Computed values

formula, symmetry, theory, remark, enthalpy of formation [eV atom⁻¹]
Mg3SSe2, P3m1, DFT (LDA), doubtful: it includes the strain energy of another functional's geometry, -1.35
PbFBr, P4/nmm, rev-vdW-DF2, doubtful: it includes the strain energy of another functional's geometry, -1.87